First-principles data

At the DFT (r2SCAN) level, Ti8C3N2 (space group C2/m) shows a shear modulus of 117 GPa, a Young's modulus (Y) of 288 GPa, a Poisson's ratio (μ) of 0.23, a mass per unit volume of 4.74 g cm⁻³, a bulk modulus −V(∂P/∂V) of 181 GPa and an elastic anisotropy index Aᵁ of 0.42. At the DFT (r2SCAN) level, CrMn6SnN2 (space group P4/mmm) shows a shear modulus of 65.4 GPa, a Young's modulus (Y) of 163 GPa, a Poisson's ratio (μ) of 0.24, a mass per unit volume of 6.66 g cm⁻³, a bulk modulus −V(∂P/∂V) of 105 GPa and an elastic anisotropy index Aᵁ of 0.08. At the DFT (r2SCAN) level, Y3IrPt2In3 (space group P-62m) shows a shear modulus of 32.5 GPa, a Young's modulus (Y) of 88.9 GPa, a Poisson's ratio (μ) of 0.37, a mass per unit volume of 10.2 g cm⁻³, a bulk modulus −V(∂P/∂V) of 111 GPa and an elastic anisotropy index Aᵁ of 0.72. According to DFT (r2SCAN), VMo3 (space group Fm-3m) has a shear modulus of 109 GPa, a Young's modulus (Y) of 287 GPa, a Poisson's ratio (μ) of 0.31, a mass per unit volume of 9.38 g cm⁻³, a bulk modulus −V(∂P/∂V) of 258 GPa and an elastic anisotropy index Aᵁ of 0.43. At the r²SCAN+U level, LuMnO3 (space group P63cm) shows a shear modulus of 80.1 GPa, a Young's modulus (Y) of 209 GPa, a Poisson's ratio (μ) of 0.30, a mass per unit volume of 7.72 g cm⁻³, a bulk modulus −V(∂P/∂V) of 172 GPa and an elastic anisotropy index Aᵁ of 0.46. According to DFT (r2SCAN), ScZnGa2 (space group P4/mmm) has a shear modulus of 66.5 GPa, a Young's modulus (Y) of 160 GPa, a Poisson's ratio (μ) of 0.20, a mass per unit volume of 6.29 g cm⁻³, a bulk modulus −V(∂P/∂V) of 89.7 GPa and an elastic anisotropy index Aᵁ of 0.02. Measurements on CuGaSiSe4 (tetragonal) find a density of 4.71 g/cm³ (calculated from X-ray cell). At the DFT (r2SCAN) level, CuGaSiSe4 (space group I-4) shows a shear modulus of 27.1 GPa, a Young's modulus (Y) of 67.7 GPa, a Poisson's ratio (μ) of 0.25, a mass per unit volume of 4.86 g cm⁻³, a bulk modulus −V(∂P/∂V) of 44.8 GPa and an elastic anisotropy index Aᵁ of 1.0. At the r²SCAN+rVV10 level, Ni2ZrTe3 (space group P2_1/m) shows a shear modulus of 16.2 GPa, a Young's modulus (Y) of 41.6 GPa, a Poisson's ratio (μ) of 0.29, a mass per unit volume of 6.83 g cm⁻³, a bulk modulus −V(∂P/∂V) of 27.2 GPa and an elastic anisotropy index Aᵁ of 2.3. At the DFT (r2SCAN) level, Ti2Ni3PdAl2 (space group P-4m2) shows a shear modulus of 55.8 GPa, a Young's modulus (Y) of 152 GPa, a Poisson's ratio (μ) of 0.36, a mass per unit volume of 6.82 g cm⁻³, a bulk modulus −V(∂P/∂V) of 179 GPa and an elastic anisotropy index Aᵁ of 1.1. According to r²SCAN+U, Ni2As2O7 (space group P1) has a shear modulus of 57.2 GPa, a Young's modulus (Y) of 148 GPa, a Poisson's ratio (μ) of 0.30, a mass per unit volume of 4.99 g cm⁻³, a bulk modulus −V(∂P/∂V) of 119 GPa and an elastic anisotropy index Aᵁ of 0.28. According to DFT (r2SCAN), CaAgF6 (space group P-1) has a shear modulus of 19.8 GPa, a Young's modulus (Y) of 51.6 GPa, a Poisson's ratio (μ) of 0.30, a mass per unit volume of 3.93 g cm⁻³, a bulk modulus −V(∂P/∂V) of 41.3 GPa and an elastic anisotropy index Aᵁ of 5.9. When Dy2O2S (P-3m1) is measured, the density is 7.88 g/cm³ (X-ray). At the DFT (r2SCAN) level, Dy2O2S (dysprosium oxysulfide) (space group P-3m1) shows a shear modulus of 72.7 GPa, a Young's modulus (Y) of 184 GPa, a Poisson's ratio (μ) of 0.27, a mass per unit volume of 7.91 g cm⁻³, a bulk modulus −V(∂P/∂V) of 132 GPa and an elastic anisotropy index Aᵁ of 0.11. According to DFT (r2SCAN), Sc6CoP2 (space group P-62m) has a shear modulus of 51.1 GPa, a Young's modulus (Y) of 129 GPa, a Poisson's ratio (μ) of 0.26, a mass per unit volume of 3.83 g cm⁻³, a bulk modulus −V(∂P/∂V) of 90.5 GPa and an elastic anisotropy index Aᵁ of 0.25. According to DFT (r2SCAN), BaNi2Zn3 (space group Cmcm) has a shear modulus of 25.4 GPa, a Young's modulus (Y) of 68.7 GPa, a Poisson's ratio (μ) of 0.35, a mass per unit volume of 7.06 g cm⁻³, a bulk modulus −V(∂P/∂V) of 76.7 GPa and an elastic anisotropy index Aᵁ of 2.2. According to r²SCAN+rVV10, BaSiTe3 (space group P-1) has a shear modulus of 10.9 GPa, a Young's modulus (Y) of 27.4 GPa, a Poisson's ratio (μ) of 0.26, a mass per unit volume of 5.11 g cm⁻³, a bulk modulus −V(∂P/∂V) of 17.4 GPa and an elastic anisotropy index Aᵁ of 1.8. According to DFT (r2SCAN), Ba2In5Ge3 (space group P-4m2) has a shear modulus of 16.8 GPa, a Young's modulus (Y) of 44.9 GPa, a Poisson's ratio (μ) of 0.33, a mass per unit volume of 6.36 g cm⁻³, a bulk modulus −V(∂P/∂V) of 44.8 GPa and an elastic anisotropy index Aᵁ of 0.78. According to r²SCAN+rVV10, MnTeSe4 (space group C2/m) has a shear modulus of 16.2 GPa, a Young's modulus (Y) of 41.9 GPa, a Poisson's ratio (μ) of 0.29, a mass per unit volume of 5.64 g cm⁻³, a bulk modulus −V(∂P/∂V) of 29.5 GPa and an elastic anisotropy index Aᵁ of 3.4. According to DFT (r2SCAN), Mg3ZnO4 (space group Cmmm) has a shear modulus of 114 GPa, a Young's modulus (Y) of 281 GPa, a Poisson's ratio (μ) of 0.23, a mass per unit volume of 4.47 g cm⁻³, a bulk modulus −V(∂P/∂V) of 173 GPa and an elastic anisotropy index Aᵁ of 0.30. At the r²SCAN+rVV10 level, C23H29O4P (space group P1) shows a shear modulus of 4.1 GPa, a Young's modulus (Y) of 10.9 GPa, a Poisson's ratio (μ) of 0.33, a mass per unit volume of 1.26 g cm⁻³, a bulk modulus −V(∂P/∂V) of 10.3 GPa and an elastic anisotropy index Aᵁ of 1.2. In experiments on CsDyCdTe3 (Cmcm), the density is 5.956 g/cm³ (orthorhombic, calculated from X-ray cell). According to r²SCAN+rVV10, CsDyCdTe3 (space group Cmcm) has a shear modulus of 14.7 GPa, a Young's modulus (Y) of 36.2 GPa, a Poisson's ratio (μ) of 0.23, a mass per unit volume of 5.95 g cm⁻³, a bulk modulus −V(∂P/∂V) of 20.9 GPa and an elastic anisotropy index Aᵁ of 0.94. At the r²SCAN+U level, ScZrV2O6 (space group P1) shows a shear modulus of 79.0 GPa, a Young's modulus (Y) of 208 GPa, a Poisson's ratio (μ) of 0.31, a mass per unit volume of 4.89 g cm⁻³, a bulk modulus −V(∂P/∂V) of 185 GPa and an elastic anisotropy index Aᵁ of 0.15. According to DFT (r2SCAN), SrMg2Ni2 (space group I4/mmm) has a shear modulus of 27.6 GPa, a Young's modulus (Y) of 71.1 GPa, a Poisson's ratio (μ) of 0.29, a mass per unit volume of 4.17 g cm⁻³, a bulk modulus −V(∂P/∂V) of 56.0 GPa and an elastic anisotropy index Aᵁ of 0.15. At the DFT (r2SCAN) level, Ca2Au3 (space group Immm) shows a shear modulus of 23.8 GPa, a Young's modulus (Y) of 64.1 GPa, a Poisson's ratio (μ) of 0.34, a mass per unit volume of 9.65 g cm⁻³, a bulk modulus −V(∂P/∂V) of 67.8 GPa and an elastic anisotropy index Aᵁ of 0.69. At the DFT (r2SCAN) level, KBiF6 (potassium hexafluorobismuthate) (space group Ia-3) shows a shear modulus of 7.8 GPa, a Young's modulus (Y) of 20.4 GPa, a Poisson's ratio (μ) of 0.31, a mass per unit volume of 4.38 g cm⁻³, a bulk modulus −V(∂P/∂V) of 17.8 GPa and an elastic anisotropy index Aᵁ of 1.3.